Simulation summary

[LAK on r²SCAN geometries] InGaZnO4 in the amorphous state, Zn atom (neighbours O at 1.86, 1.94 and 2.02 Å; nearest metal Zn at 2.84 Å; 2.21 Å from the defect) at an O vacancy with one H 3.5 Å away (charge 0; as H on metal; the missing O was bonded to 1 In, 1 Ga and 2 Zn; the metals nearest to the vacant site are Zn at 1.6 Å, Ga at 2.1 Å, Zn at 2.2 Å, Zn at 2.2 Å and Zn at 3.6 Å) (remark: a learned potential made the glass; this form is never the stable one in HSE06): l = 0 component of the spin population in the atom's PAW augmentation sphere = 0.012 electrons, p-orbital spin population in the atom's PAW sphere = 0.027 electrons, d component of the site-projected spin magnetisation (PAW sphere) = 0.010 electrons